Simulation summary

formula	space group	case	theory	remark	result
AlTe	R$\bar{3}$m, rhombohedral	-0.75% biaxial strain in the (0001) plane	r2SCAN+D3(BJ)	-	E$_{strain}$ 0.988 meV/atom; half-trace of the in-plane stress tensor (compression negative) -0.682 GPa
Mo$_{5}$W	Cmmm, orthorhombic	-	PET-OMat-S (machine-learned potential)	-	atomic volume 16 A^3/atom
B$_{3}$As$_{2}$Sb	Imm2, orthorhombic	-	DFT (PBEsol)	-	lowest ω$_{opt}$(Γ) (< 0 if imaginary) 140.5 cm-1; lattice thermal conductivity (κ$_{xx}$ + κ$_{yy}$ + κ$_{zz}$)/3 at 300 K 265.4 W m⁻¹ K⁻¹; directionally averaged lattice thermal conductivity at 300 K without isotope scattering 320.4 W m⁻¹ K⁻¹
Ag2AlBTe3Se	P1	-	DFT (PBEsol)	-	aggregate compressional wave velocity V$_{P}$ 3.819 km s⁻¹; transverse acoustic velocity v$_{T}$ in polycrystalline form 1.873 km s⁻¹; Θ$_{D}$ (elastic) 213.6 K
Cu2CaGeTe4	I-42m	-0.8% biaxial strain in the (100) plane	DFT (LDA)	-	calculated bandgap 0.5 eV
CsAgHgSe$_{2}$	I$\bar{4}$m2, tetragonal	-	PET-OMat-S+D3(BJ) (machine-learned potential)	-	atomic volume 28 A^3/atom
AgInGa$_{4}$Te$_{4}$Se$_{4}$	P$\bar{4}$2m, tetragonal	-	r2SCAN+D4	-	heat of formation -0.5 eV/atom
MgCd$_{2}$SeTe$_{2}$	Imm2, orthorhombic	-	DFT (PBEsol)	doubtful	⟨ε$_{∞}$⟩ 7.367; n$_{∞}$ (orientational average) 2.714
Ta$_{3}$FeRh$_{2}$	P4/mmm, tetragonal	on the lattice of Hf3FeRh2	DFT (PBEsol)	-	net magnetization 0.2 μB per atom
CaPd$_{2}$Sn	R$\bar{3}$m, rhombohedral	+1.5% uniaxial strain along [1-100]	DFT (PBEsol)	-	D(E) averaged from about 0.2 eV below to about 0.2 eV above E$_{F}$ 0.488 states/eV per atom; avg. Fermi velocity v$_{F}$ 7.075 10⁵ m/s; E$_{strain}$ 1.388 meV/atom; uniaxial normal stress (compression negative) 1.538 GPa
KRhSe2	R3m	-1.5% biaxial strain in the (0001) plane	HSE12	-	lowest ω$_{opt}$(Γ) (< 0 if imaginary) 99.42 cm-1
ScMn$_{5}$	F$\bar{4}$3m, cubic	-	DFT (PBEsol)	not the ground state	net magnetization 0.5 μB per atom
CaAu2Al	R-3m	-	WC	-	heat of formation -0.7 eV/atom
AgNiP	P$\bar{6}$m2, hexagonal	-	DFT (r2SCAN)	-	heat of formation 0.0 eV/atom
HfAgZn$_{2}$	Immm, orthorhombic	-	hybrid DFT (HSE06)	-	calculated bandgap 0.0 eV
AgAu2TeSe3Br	Cm	-	SCAN	-	harmonic mean of the directional hole effective masses 0.734 m₀